Relaxed structures from a DFT study of In on Hf's site next to Ti on Hf's site in HfO2 (P21/c)

They can include metastable forms and reference structures, such as a clean host or a free molecule. Learned potentials proposed many of the starting structures, and made any amorphous part.

A periodic cell (Hf46InO96Ti, charge -1), relaxed in HSE06:
144
Lattice="-4.2463 10.3485 -5.2284 4.2463 10.3485 5.2284 11.134 -5.1742 -5.2284" pbc="T T T"
Hf 7.775 7.536 -8.926
O 6.153 6.484 -8.028
O 6.668 3.899 -7.755
O 6.688 9.107 -7.731
O 8.538 6.898 -7.084
O 8.6 1.722 -7.042
O 3.396 6.885 -7.048
Hf 5.113 2.814 -6.751
Hf -0.018 7.973 -6.752
Hf 5.141 7.951 -6.754
Hf 7.353 0.222 -6.315
In 7.382 5.324 -6.306
Hf 2.211 5.394 -6.313
Hf 2.218 10.559 -6.304
Hf 7.347 10.567 -6.323
O 9.053 -0.878 -6.028
O 9.198 4.15 -6.033
O 3.913 4.291 -6.023
O -1.209 9.441 -5.995
O 3.929 9.455 -6.017
O 9.065 9.479 -6.025
O 10.912 -3.843 -5.366
O 5.765 1.312 -5.353
O 10.867 1.418 -5.404
O 0.634 6.507 -5.35
O 5.733 6.514 -5.313
O 10.896 6.506 -5.342
O 0.641 11.676 -5.337
O 5.776 11.676 -5.35
O 10.895 11.682 -5.343
O 6.209 3.796 -5.096
O 1.112 9.02 -5.089
O 6.262 9.016 -5.117
O 8.081 0.886 -4.441
O 8.139 6.043 -4.402
O 2.944 6.051 -4.429
O -2.167 11.211 -4.432
O 2.967 11.229 -4.433
O 8.096 11.234 -4.433
Hf 9.797 -0.203 -4.146
Hf 9.837 4.941 -4.121
Hf 4.678 4.971 -4.15
Hf -0.458 10.117 -4.113
Hf 4.677 10.116 -4.146
Hf 9.806 10.132 -4.141
Hf 9.805 15.318 -4.133
Hf 6.895 2.372 -3.698
Hf 12.021 2.39 -3.725
Hf 1.749 7.539 -3.679
Hf 6.92 7.515 -3.723
Hf 12.034 7.545 -3.705
Hf 1.769 12.713 -3.694
Hf 6.902 12.719 -3.701
Hf 12.032 12.729 -3.698
O 8.603 -1.679 -3.408
O 3.487 3.466 -3.407
O 8.613 3.464 -3.403
O -1.625 8.612 -3.358
O 8.622 8.643 -3.411
O 3.471 8.65 -3.398
O -1.641 13.82 -3.42
O 3.483 13.814 -3.412
O 8.604 13.824 -3.407
O 5.329 1.255 -2.728
O 10.457 1.266 -2.747
O 0.208 6.406 -2.746
O 5.335 6.428 -2.721
O 10.474 6.426 -2.722
O 0.209 11.582 -2.727
O 5.331 11.601 -2.735
O 10.495 11.603 -2.721
O 5.327 16.78 -2.731
O 5.797 -1.257 -2.489
O 0.68 3.908 -2.498
O 5.804 3.918 -2.489
O 10.926 3.915 -2.475
O 5.807 9.088 -2.506
O 10.935 9.092 -2.493
O 0.672 14.259 -2.501
O 5.798 14.265 -2.496
O 0.616 9.039 -2.45
O 2.528 1.695 -1.822
O 7.648 1.698 -1.813
O 12.771 1.714 -1.821
O 2.53 6.877 -1.819
O 7.65 6.881 -1.816
O 12.781 6.882 -1.818
O 2.516 12.045 -1.819
O 7.654 12.046 -1.825
O 2.517 17.222 -1.823
Ti -0.989 7.991 -1.56
Hf -0.886 2.805 -1.529
Hf 4.226 2.812 -1.522
Hf 9.355 2.8 -1.524
Hf 4.238 7.978 -1.533
Hf 9.361 7.977 -1.529
Hf -0.915 13.136 -1.533
Hf 4.221 13.143 -1.529
Hf 1.339 0.211 -1.088
Hf 1.296 5.424 -1.102
Hf 6.459 5.391 -1.086
Hf 11.591 5.395 -1.079
Hf 1.31 10.527 -1.076
Hf 6.462 10.56 -1.094
Hf 1.326 15.73 -1.089
O 3.032 4.302 -0.802
O 8.171 4.291 -0.79
O 13.304 4.299 -0.795
O 3.056 9.47 -0.796
O 8.173 9.461 -0.792
O 3.041 14.64 -0.801
O 4.888 6.508 -0.113
O 10.012 6.508 -0.114
O 4.897 11.678 -0.122
O 5.355 3.846 0.118
O 10.487 3.844 0.123
O 0.225 3.866 0.112
O 5.371 9.018 0.113
O 10.498 9.023 0.114
O 0.24 14.194 0.122
O 5.357 14.191 0.116
O 0.245 19.365 0.113
O 0.32 9.074 0.182
O 2.053 6.058 0.785
O 7.207 6.056 0.796
O 12.326 6.059 0.794
O 2.096 11.244 0.792
O 7.21 11.229 0.79
O 2.075 16.402 0.791
Hf 3.775 4.959 1.077
Hf 8.92 4.958 1.091
Hf 3.795 10.135 1.082
Hf 8.922 10.136 1.086
Hf 3.792 15.311 1.089
Hf 6.016 7.544 1.528
Hf 11.154 7.554 1.534
Hf 6.025 12.724 1.525
O 2.621 8.64 1.82
O 7.728 8.647 1.825
O 2.606 13.821 1.822
O 4.443 6.427 2.496
O 4.455 11.604 2.49
O 4.931 9.089 2.729
Hf 3.349 7.977 3.7

A periodic cell (Hf46InO96Ti, charge -2, net moment 1 μB), relaxed in HSE06:
144
Lattice="-4.2463 10.3485 -5.2284 4.2463 10.3485 5.2284 11.134 -5.1742 -5.2284" pbc="T T T"
Hf 7.778 7.535 -8.926
O 6.153 6.484 -8.034
O 6.654 3.899 -7.762
O 6.686 9.114 -7.733
O 8.548 1.672 -7.065
O 8.522 6.936 -7.07
O 3.394 6.883 -7.044
Hf 5.117 2.809 -6.755
Hf 5.143 7.946 -6.76
Hf -0.013 7.977 -6.756
Hf 7.361 0.229 -6.326
In 7.409 5.315 -6.305
Hf 2.211 5.394 -6.308
Hf 2.218 10.556 -6.308
Hf 7.344 10.569 -6.319
O 9.05 -0.901 -6.014
O 3.91 4.29 -6.025
O 9.199 4.256 -6.008
O -1.194 9.465 -6.025
O 3.934 9.459 -6.023
O 9.067 9.491 -6.026
O 10.904 -3.852 -5.369
O 5.764 1.306 -5.352
O 10.887 1.326 -5.321
O 0.633 6.508 -5.349
O 5.734 6.51 -5.318
O 10.912 6.52 -5.339
O 0.649 11.683 -5.342
O 5.769 11.677 -5.34
O 10.898 11.683 -5.343
O 6.202 3.788 -5.096
O 1.118 9.014 -5.118
O 6.262 9.016 -5.118
O 8.076 0.872 -4.429
O 2.945 6.047 -4.428
O 8.128 6.061 -4.366
O -2.165 11.224 -4.438
O 2.961 11.218 -4.427
O 8.087 11.235 -4.43
Hf 9.818 4.927 -4.157
Hf 4.682 4.972 -4.156
Hf 9.81 -0.2 -4.146
Hf -0.457 10.112 -4.117
Hf 4.677 10.116 -4.147
Hf 9.807 10.139 -4.139
Hf 9.806 15.313 -4.137
Hf 6.897 2.366 -3.701
Hf 12.016 2.379 -3.724
Hf 1.748 7.549 -3.677
Hf 6.917 7.52 -3.719
Hf 12.031 7.541 -3.707
Hf 1.766 12.71 -3.695
Hf 6.897 12.72 -3.697
Hf 12.05 12.728 -3.675
O 8.603 -1.693 -3.405
O 3.49 3.465 -3.41
O 8.607 3.455 -3.395
O -1.633 8.636 -3.415
O 3.492 8.632 -3.412
O 8.62 8.652 -3.407
O -1.636 13.827 -3.421
O 3.485 13.806 -3.417
O 8.59 13.829 -3.407
O 5.328 1.253 -2.73
O 10.45 1.266 -2.718
O 0.217 6.403 -2.742
O 5.336 6.428 -2.721
O 10.475 6.434 -2.722
O 0.194 11.601 -2.728
O 5.325 11.601 -2.732
O 10.446 11.604 -2.729
O 5.327 16.78 -2.731
O 5.802 -1.256 -2.499
O 0.68 3.907 -2.493
O 5.804 3.921 -2.489
O 10.926 3.91 -2.482
O 0.693 9.087 -2.515
O 5.807 9.096 -2.502
O 10.94 9.095 -2.498
O 0.68 14.263 -2.501
O 5.792 14.266 -2.494
O 2.525 1.705 -1.82
O 7.641 1.704 -1.805
O 12.775 1.71 -1.82
O 2.532 6.883 -1.816
O 7.64 6.899 -1.797
O 12.786 6.871 -1.824
O 2.513 12.045 -1.821
O 7.642 12.055 -1.819
O 2.52 17.229 -1.821
Ti -0.928 7.982 -1.572
Hf -0.887 2.803 -1.525
Hf 4.228 2.814 -1.524
Hf 9.356 2.8 -1.525
Hf 4.238 7.978 -1.534
Hf 9.367 7.976 -1.531
Hf -0.913 13.14 -1.532
Hf 4.218 13.142 -1.528
Hf 1.338 0.21 -1.088
Hf 1.297 5.428 -1.087
Hf 6.461 5.393 -1.087
Hf 11.586 5.392 -1.091
Hf 1.304 10.522 -1.085
Hf 6.461 10.561 -1.091
Hf 1.327 15.735 -1.086
O 3.039 4.303 -0.8
O 8.172 4.298 -0.792
O 13.296 4.29 -0.797
O 3.066 9.479 -0.804
O 8.175 9.47 -0.798
O 3.045 14.64 -0.804
O 4.896 6.511 -0.114
O 10.007 6.496 -0.118
O 4.898 11.681 -0.121
O 0.236 3.842 0.113
O 5.363 3.846 0.117
O 10.484 3.84 0.121
O 5.373 9.018 0.114
O 10.484 9.002 0.115
O 0.242 14.2 0.121
O 5.357 14.191 0.119
O 0.241 19.37 0.106
O 0.336 9.055 0.168
O 7.203 6.047 0.805
O 2.092 6.073 0.787
O 12.323 6.054 0.787
O 2.102 11.244 0.791
O 7.208 11.225 0.796
O 2.082 16.398 0.783
Hf 3.785 4.959 1.079
Hf 8.92 4.958 1.091
Hf 3.791 10.133 1.081
Hf 8.927 10.133 1.08
Hf 3.794 15.312 1.094
Hf 6.018 7.546 1.528
Hf 11.159 7.55 1.53
Hf 6.025 12.725 1.528
O 2.624 8.638 1.82
O 7.735 8.638 1.814
O 2.608 13.82 1.823
O 4.45 6.428 2.499
O 4.459 11.6 2.489
O 4.935 9.087 2.728
Hf 3.352 7.978 3.703

A periodic cell (Hf46InO96Ti, charge -3, net moment 2 μB), relaxed in HSE06:
144
Lattice="-4.2463 10.3485 -5.2284 4.2463 10.3485 5.2284 11.134 -5.1742 -5.2284" pbc="T T T"
Hf 7.774 7.537 -8.929
O 6.141 6.521 -8.05
O 6.592 3.974 -7.74
O 6.677 9.123 -7.732
O 8.522 6.933 -7.075
O 8.531 1.672 -7.014
O 3.387 6.889 -7.042
Hf 5.14 2.805 -6.779
Hf 5.139 7.949 -6.764
Hf -0.016 7.979 -6.756
Hf 7.334 0.243 -6.34
In 7.363 5.344 -6.312
Hf 2.216 5.383 -6.31
Hf 2.212 10.558 -6.302
Hf 7.35 10.566 -6.312
O 9.049 -0.899 -6.017
O 3.91 4.298 -6.019
O 9.135 4.271 -5.986
O -1.179 9.488 -6.047
O 3.929 9.464 -6.025
O 9.046 9.474 -6.018
O 10.9 -3.826 -5.37
O 0.648 6.51 -5.352
O 10.819 11.634 -5.386
O 5.761 1.313 -5.311
O 10.905 1.325 -5.342
O 5.728 6.519 -5.317
O 10.903 6.505 -5.337
O 0.658 11.699 -5.341
O 5.758 11.674 -5.349
O 6.202 3.787 -5.081
O 1.122 9.015 -5.113
O 6.254 9.017 -5.118
O 8.077 0.874 -4.42
O 2.951 6.047 -4.425
O 8.116 6.067 -4.353
O -2.165 11.238 -4.448
O 2.954 11.213 -4.418
O 8.067 11.225 -4.422
Hf 4.686 4.963 -4.159
Hf 4.677 10.123 -4.151
Hf 9.793 -0.212 -4.143
Hf 9.804 4.949 -4.137
Hf -0.479 10.105 -4.126
Hf 9.84 10.184 -4.127
Hf 9.827 15.282 -4.138
Hf 6.889 2.362 -3.698
Hf 12.032 2.375 -3.703
Hf 1.768 7.543 -3.698
Hf 6.923 7.541 -3.711
Hf 12.027 7.545 -3.704
Hf 1.758 12.717 -3.69
Hf 6.897 12.719 -3.696
Ti 11.969 12.727 -3.673
O 8.59 -1.685 -3.404
O 3.487 3.468 -3.407
O 8.606 3.456 -3.4
O 3.498 8.627 -3.417
O -1.599 8.655 -3.404
O 8.626 8.66 -3.4
O -1.637 13.836 -3.415
O 3.488 13.796 -3.428
O 8.563 13.83 -3.409
O 5.322 1.253 -2.716
O 10.446 1.272 -2.734
O 0.229 6.408 -2.735
O 5.338 6.43 -2.721
O 10.464 6.437 -2.719
O 0.197 11.593 -2.723
O 5.312 11.598 -2.736
O 5.326 16.779 -2.736
O 10.326 11.567 -2.643
O 5.8 -1.252 -2.496
O 0.685 3.904 -2.484
O 5.801 3.919 -2.484
O 10.922 3.919 -2.493
O 0.725 9.082 -2.494
O 5.805 9.101 -2.503
O 10.963 9.078 -2.5
O 0.677 14.267 -2.494
O 5.785 14.272 -2.502
O 2.518 1.72 -1.818
O 7.638 1.708 -1.798
O 12.763 1.713 -1.818
O 2.533 6.877 -1.816
O 7.634 6.912 -1.787
O 12.784 6.865 -1.822
O 2.515 12.047 -1.817
O 7.604 12.084 -1.8
O 2.531 17.234 -1.834
Hf -0.941 7.963 -1.572
Hf -0.892 2.805 -1.524
Hf 4.225 2.805 -1.522
Hf 9.356 2.799 -1.529
Hf 4.242 7.976 -1.535
Hf 9.366 7.989 -1.534
Hf 4.23 13.144 -1.53
Hf -0.918 13.154 -1.524
Hf 1.317 0.195 -1.085
Hf 1.329 5.391 -1.085
Hf 6.459 5.394 -1.09
Hf 11.588 5.391 -1.079
Hf 1.32 10.546 -1.084
Hf 6.463 10.572 -1.091
Hf 1.333 15.772 -1.037
O 3.053 4.303 -0.79
O 8.172 4.303 -0.805
O 13.252 4.26 -0.788
O 3.061 9.47 -0.803
O 8.176 9.484 -0.798
O 3.054 14.628 -0.825
O 4.892 6.51 -0.117
O 10 6.498 -0.117
O 4.888 11.676 -0.119
O 0.211 19.43 0.03
O 10.47 3.836 0.116
O 0.241 3.857 0.118
O 5.367 3.854 0.125
O 0.287 9.02 0.135
O 5.371 9.014 0.103
O 10.478 9.001 0.115
O 0.239 14.183 0.123
O 5.367 14.183 0.109
O 7.198 6.039 0.801
O 2.092 6.066 0.795
O 12.322 6.056 0.789
O 2.087 11.222 0.795
O 7.197 11.219 0.807
O 2.096 16.348 0.772
Hf 3.802 4.962 1.103
Hf 8.915 4.957 1.087
Hf 3.796 10.126 1.083
Hf 8.926 10.137 1.084
Hf 3.753 15.322 1.069
Hf 6.02 7.546 1.525
Hf 11.153 7.541 1.526
Hf 6.019 12.728 1.533
O 2.615 8.645 1.827
O 7.743 8.63 1.804
O 2.625 13.781 1.81
O 4.456 6.443 2.491
O 4.454 11.59 2.49
O 4.944 9.083 2.698
Hf 3.37 7.978 3.73

A periodic cell (Hf46InO96Ti, charge -1), relaxed in DD-r2SCAN (22% exact exchange):
144
Lattice="-4.2408 10.328 -5.2028 4.2408 10.328 5.2028 11.0645 -5.164 -5.2028" pbc="T T T"
Hf 7.709 7.524 -8.88
O 6.097 6.465 -7.978
O 6.619 3.893 -7.722
O 6.639 9.091 -7.698
O 8.527 1.739 -6.988
O 3.345 6.892 -6.996
O 8.46 6.904 -7.027
Hf 5.072 2.806 -6.718
Hf 5.096 7.934 -6.72
Hf -0.036 7.955 -6.718
Hf 7.299 0.22 -6.284
In 7.324 5.313 -6.276
Hf 2.181 5.381 -6.281
Hf 2.187 10.536 -6.273
Hf 7.291 10.543 -6.291
O 9.006 -0.856 -6.016
O 9.141 4.167 -6.022
O 3.89 4.303 -6.011
O -1.207 9.444 -5.983
O 3.906 9.457 -6.004
O 9.018 9.482 -6.013
O 10.79 1.412 -5.368
O 10.835 -3.834 -5.332
O 5.716 1.313 -5.321
O 0.608 6.497 -5.316
O 5.685 6.505 -5.284
O 10.822 6.493 -5.311
O 0.615 11.656 -5.305
O 5.726 11.656 -5.317
O 10.82 11.661 -5.311
O 6.172 3.79 -5.078
O 1.099 9.001 -5.07
O 6.222 8.998 -5.096
O 8.016 0.866 -4.401
O 2.903 6.021 -4.389
O 8.071 6.013 -4.363
O -2.183 11.17 -4.392
O 2.925 11.188 -4.392
O 8.03 11.192 -4.393
Hf 9.74 -0.199 -4.125
Hf 9.774 4.934 -4.105
Hf 4.645 4.965 -4.129
Hf -0.467 10.102 -4.092
Hf 4.644 10.101 -4.124
Hf 9.749 10.117 -4.12
Hf 9.747 15.29 -4.112
Hf 6.849 2.372 -3.68
Hf 11.949 2.388 -3.705
Hf 1.727 7.529 -3.659
Hf 6.873 7.505 -3.705
Hf 11.962 7.534 -3.686
Hf 1.748 12.693 -3.676
Hf 6.856 12.697 -3.682
Hf 11.963 12.709 -3.677
O 8.565 -1.694 -3.408
O 3.474 3.441 -3.408
O 8.574 3.439 -3.401
O -1.611 8.578 -3.356
O 3.458 8.614 -3.398
O 8.585 8.607 -3.411
O -1.627 13.771 -3.421
O 3.47 13.768 -3.411
O 8.565 13.777 -3.408
O 5.289 1.252 -2.709
O 10.391 1.261 -2.725
O 0.187 6.399 -2.721
O 5.295 6.415 -2.702
O 10.408 6.412 -2.704
O 0.194 11.56 -2.708
O 5.29 11.577 -2.715
O 10.43 11.58 -2.701
O 5.286 16.746 -2.711
O 5.768 -1.252 -2.483
O 0.676 3.906 -2.49
O 5.774 3.914 -2.482
O 10.873 3.91 -2.472
O 5.778 9.073 -2.498
O 10.882 9.078 -2.486
O 0.669 14.235 -2.493
O 5.769 14.24 -2.488
O 0.617 9.027 -2.445
O 2.495 1.713 -1.794
O 7.591 1.716 -1.786
O 12.689 1.731 -1.793
O 2.499 6.883 -1.791
O 7.593 6.888 -1.789
O 12.699 6.889 -1.79
O 2.484 12.043 -1.791
O 7.597 12.043 -1.798
O 2.485 17.209 -1.796
Hf -0.885 2.797 -1.52
Hf 4.202 2.804 -1.514
Hf 9.307 2.792 -1.516
Ti -0.979 7.976 -1.545
Hf 4.215 7.96 -1.525
Hf 9.313 7.959 -1.521
Hf -0.913 13.107 -1.524
Hf 4.199 13.116 -1.52
Hf 1.327 0.208 -1.082
Hf 1.286 5.41 -1.095
Hf 6.423 5.378 -1.081
Hf 11.53 5.381 -1.075
Hf 1.301 10.506 -1.073
Hf 6.425 10.537 -1.088
Hf 1.314 15.697 -1.083
O 3.028 4.314 -0.814
O 8.143 4.303 -0.803
O 13.251 4.311 -0.809
O 3.052 9.472 -0.81
O 8.145 9.463 -0.806
O 3.039 14.633 -0.813
O 4.858 6.498 -0.107
O 9.957 6.498 -0.108
O 4.866 11.657 -0.115
O 5.336 3.837 0.113
O 10.443 3.835 0.116
O 0.231 3.854 0.107
O 5.351 8.998 0.108
O 10.454 9.004 0.109
O 0.245 14.163 0.116
O 5.338 14.162 0.111
O 0.251 19.325 0.108
O 0.314 9.042 0.163
O 2.031 6.026 0.801
O 7.16 6.025 0.811
O 12.255 6.027 0.808
O 2.072 11.199 0.808
O 7.163 11.188 0.804
O 2.053 16.35 0.807
Hf 3.761 4.953 1.073
Hf 8.881 4.953 1.086
Hf 3.781 10.118 1.078
Hf 8.884 10.12 1.081
Hf 3.778 15.286 1.086
Hf 5.99 7.533 1.521
Hf 11.103 7.542 1.526
Hf 5.998 12.703 1.517
O 2.626 8.603 1.793
O 7.71 8.611 1.799
O 2.613 13.773 1.795
O 4.422 6.414 2.49
O 4.433 11.581 2.484
O 4.92 9.075 2.711
Hf 3.345 7.958 3.683

A periodic cell (Hf46InO96Ti, charge -2, net moment 1 μB), relaxed in DD-r2SCAN (22% exact exchange):
144
Lattice="-4.2408 10.328 -5.2028 4.2408 10.328 5.2028 11.0645 -5.164 -5.2028" pbc="T T T"
Hf 7.712 7.524 -8.879
O 6.098 6.464 -7.983
O 6.605 3.893 -7.727
O 6.636 9.098 -7.699
O 8.477 1.686 -7.013
O 3.343 6.89 -6.992
O 8.443 6.946 -7.013
Hf 5.074 2.802 -6.722
Hf 5.098 7.93 -6.724
Hf -0.031 7.96 -6.721
Hf 7.304 0.226 -6.293
In 7.349 5.307 -6.277
Hf 2.18 5.382 -6.276
Hf 2.186 10.534 -6.277
Hf 7.287 10.546 -6.287
O 9.001 -0.879 -6
O 3.888 4.303 -6.013
O 9.15 4.281 -6.003
O -1.191 9.47 -6.014
O 3.91 9.461 -6.009
O 9.02 9.495 -6.014
O 10.827 -3.842 -5.335
O 5.714 1.309 -5.32
O 10.813 1.323 -5.289
O 0.608 6.498 -5.316
O 5.686 6.502 -5.288
O 10.837 6.51 -5.307
O 0.623 11.663 -5.31
O 5.718 11.657 -5.307
O 10.823 11.664 -5.31
O 6.167 3.784 -5.078
O 1.103 8.996 -5.096
O 6.221 8.998 -5.097
O 8.01 0.852 -4.388
O 2.905 6.018 -4.388
O -2.182 11.186 -4.399
O 2.919 11.178 -4.387
O 8.02 11.193 -4.39
O 8.056 6.027 -4.327
Hf 9.751 -0.196 -4.124
Hf 9.756 4.921 -4.14
Hf 4.65 4.966 -4.135
Hf -0.467 10.097 -4.096
Hf 4.643 10.101 -4.125
Hf 9.748 10.124 -4.118
Hf 9.748 15.286 -4.116
Hf 6.85 2.367 -3.684
Hf 11.944 2.378 -3.705
Hf 1.726 7.538 -3.658
Hf 6.87 7.51 -3.701
Hf 11.959 7.531 -3.688
Hf 1.744 12.69 -3.677
Hf 6.85 12.699 -3.679
Hf 11.98 12.709 -3.657
O 8.564 -1.71 -3.405
O 3.477 3.44 -3.411
O 8.569 3.429 -3.397
O -1.627 8.605 -3.42
O 3.477 8.597 -3.411
O 8.582 8.615 -3.408
O -1.623 13.779 -3.421
O 3.473 13.76 -3.417
O 8.552 13.782 -3.408
O 5.287 1.25 -2.711
O 10.384 1.262 -2.698
O 0.201 6.392 -2.72
O 5.295 6.415 -2.702
O 10.408 6.42 -2.704
O 0.18 11.578 -2.709
O 5.284 11.577 -2.712
O 10.382 11.579 -2.708
O 5.286 16.745 -2.711
O 5.772 -1.25 -2.491
O 0.676 3.903 -2.485
O 5.775 3.916 -2.483
O 10.872 3.905 -2.476
O 0.686 9.073 -2.504
O 5.777 9.08 -2.495
O 10.886 9.079 -2.49
O 0.676 14.239 -2.493
O 5.763 14.241 -2.486
O 2.492 1.723 -1.794
O 7.584 1.723 -1.777
O 12.692 1.728 -1.792
O 2.501 6.888 -1.788
O 7.582 6.907 -1.77
O 12.703 6.878 -1.796
O 2.482 12.043 -1.794
O 7.585 12.052 -1.791
O 2.488 17.217 -1.793
Ti -0.924 7.964 -1.561
Hf -0.886 2.795 -1.516
Hf 4.204 2.806 -1.516
Hf 9.307 2.792 -1.517
Hf 4.214 7.96 -1.525
Hf 9.317 7.958 -1.523
Hf -0.912 13.113 -1.522
Hf 4.195 13.114 -1.519
Hf 1.326 0.209 -1.082
Hf 1.287 5.413 -1.08
Hf 6.425 5.38 -1.082
Hf 11.523 5.378 -1.086
Hf 1.294 10.501 -1.08
Hf 6.425 10.538 -1.085
Hf 1.316 15.702 -1.08
O 3.036 4.314 -0.812
O 8.144 4.311 -0.806
O 13.242 4.303 -0.81
O 3.062 9.481 -0.817
O 8.147 9.473 -0.812
O 3.042 14.633 -0.817
O 4.865 6.501 -0.108
O 9.952 6.487 -0.111
O 4.867 11.661 -0.114
O 0.242 3.832 0.109
O 5.344 3.838 0.111
O 10.439 3.832 0.116
O 5.353 8.999 0.109
O 10.44 8.984 0.11
O 0.246 14.171 0.116
O 5.337 14.163 0.114
O 0.246 19.33 0.1
O 0.336 9.03 0.159
O 2.069 6.04 0.804
O 7.156 6.016 0.82
O 12.251 6.023 0.802
O 2.079 11.203 0.807
O 7.161 11.184 0.81
O 2.059 16.346 0.797
Hf 3.772 4.953 1.076
Hf 8.881 4.953 1.087
Hf 3.776 10.117 1.077
Hf 8.888 10.117 1.076
Hf 3.779 15.287 1.091
Hf 5.992 7.535 1.521
Hf 11.107 7.539 1.522
Hf 5.998 12.704 1.521
O 2.629 8.602 1.793
O 7.717 8.602 1.788
O 2.614 13.774 1.797
O 4.429 6.415 2.493
O 4.437 11.576 2.484
O 4.924 9.073 2.709
Hf 3.347 7.96 3.685

A periodic cell (Hf46InO96Ti, charge -3, net moment 2 μB), relaxed in DD-r2SCAN (22% exact exchange):
144
Lattice="-4.2408 10.328 -5.2028 4.2408 10.328 5.2028 11.0645 -5.164 -5.2028" pbc="T T T"
Hf 7.71 7.526 -8.884
O 6.086 6.504 -8
O 6.54 3.97 -7.705
O 6.628 9.107 -7.7
O 8.456 1.691 -6.952
O 3.337 6.897 -6.989
O 8.444 6.939 -7.018
Hf 5.099 2.799 -6.746
Hf 5.095 7.932 -6.73
Hf -0.033 7.96 -6.721
Hf 7.278 0.24 -6.308
In 7.305 5.334 -6.282
Hf 2.186 5.37 -6.279
Hf 2.182 10.536 -6.272
Hf 7.294 10.543 -6.282
O 9.001 -0.877 -6.005
O 3.888 4.309 -6.007
O 9.087 4.291 -5.978
O -1.176 9.49 -6.035
O 3.906 9.468 -6.013
O 8.998 9.475 -6.009
O 10.748 11.614 -5.356
O 10.825 -3.816 -5.336
O 5.711 1.316 -5.282
O 10.831 1.325 -5.31
O 0.623 6.5 -5.32
O 5.68 6.51 -5.287
O 10.829 6.495 -5.305
O 0.633 11.678 -5.31
O 5.708 11.655 -5.317
O 6.167 3.782 -5.063
O 1.11 8.996 -5.094
O 6.214 8.998 -5.098
O 8.008 0.849 -4.377
O 2.911 6.015 -4.385
O -2.181 11.196 -4.407
O 2.913 11.172 -4.378
O 8 11.182 -4.383
O 8.045 6.033 -4.313
Hf 9.735 -0.208 -4.123
Hf 9.743 4.944 -4.118
Hf 4.654 4.956 -4.139
Hf -0.483 10.09 -4.105
Hf 4.643 10.107 -4.13
Hf 9.778 10.165 -4.107
Hf 9.768 15.258 -4.117
Hf 6.844 2.362 -3.681
Hf 11.961 2.375 -3.685
Hf 1.747 7.532 -3.679
Hf 6.875 7.53 -3.694
Hf 11.957 7.534 -3.686
Hf 1.738 12.697 -3.673
Hf 6.851 12.698 -3.679
Ti 11.901 12.709 -3.655
O 8.553 -1.701 -3.405
O 3.475 3.441 -3.408
O 8.57 3.427 -3.403
O -1.577 8.618 -3.404
O 3.486 8.59 -3.418
O 8.587 8.623 -3.402
O 3.477 13.75 -3.43
O -1.622 13.787 -3.417
O 8.525 13.783 -3.412
O 5.282 1.25 -2.698
O 10.381 1.268 -2.715
O 0.215 6.395 -2.715
O 5.298 6.416 -2.703
O 10.398 6.423 -2.702
O 0.183 11.571 -2.704
O 5.273 11.574 -2.717
O 5.286 16.744 -2.716
O 10.265 11.539 -2.628
O 5.771 -1.246 -2.489
O 0.681 3.9 -2.477
O 5.773 3.914 -2.478
O 10.868 3.914 -2.487
O 0.726 9.07 -2.487
O 5.777 9.085 -2.496
O 10.907 9.063 -2.493
O 0.674 14.243 -2.486
O 5.757 14.247 -2.495
O 2.487 1.738 -1.79
O 7.581 1.728 -1.77
O 12.682 1.73 -1.792
O 2.503 6.884 -1.789
O 7.576 6.92 -1.76
O 12.702 6.873 -1.796
O 2.485 12.046 -1.789
O 7.55 12.08 -1.775
O 2.5 17.22 -1.808
Hf -0.939 7.948 -1.561
Hf -0.889 2.797 -1.517
Hf 4.202 2.797 -1.514
Hf 9.308 2.792 -1.521
Hf 4.22 7.958 -1.527
Hf 9.317 7.97 -1.526
Hf -0.915 13.124 -1.515
Hf 4.208 13.117 -1.521
Hf 1.308 0.192 -1.079
Hf 1.319 5.378 -1.08
Hf 6.423 5.382 -1.086
Hf 11.526 5.378 -1.074
Hf 1.311 10.524 -1.078
Hf 6.428 10.549 -1.086
Hf 1.323 15.738 -1.033
O 3.051 4.316 -0.804
O 8.145 4.318 -0.821
O 13.198 4.274 -0.804
O 3.059 9.473 -0.817
O 8.148 9.486 -0.812
O 3.054 14.622 -0.84
O 4.863 6.5 -0.112
O 9.944 6.49 -0.111
O 4.858 11.656 -0.112
O 0.213 19.391 0.027
O 0.247 3.847 0.113
O 5.348 3.845 0.118
O 10.426 3.829 0.11
O 0.29 8.999 0.128
O 5.353 8.995 0.098
O 10.435 8.984 0.109
O 0.243 14.153 0.117
O 5.349 14.154 0.104
O 2.07 6.034 0.81
O 7.152 6.008 0.814
O 12.25 6.027 0.803
O 2.066 11.18 0.81
O 7.151 11.178 0.821
O 2.075 16.292 0.787
Hf 3.789 4.956 1.098
Hf 8.877 4.952 1.083
Hf 3.783 10.11 1.079
Hf 8.888 10.121 1.08
Hf 3.742 15.295 1.066
Hf 5.995 7.535 1.516
Hf 11.101 7.531 1.518
Hf 5.993 12.706 1.525
O 2.622 8.608 1.799
O 7.726 8.593 1.777
O 2.634 13.733 1.782
O 4.436 6.43 2.483
O 4.434 11.566 2.485
O 4.934 9.069 2.681
Hf 3.366 7.96 3.712
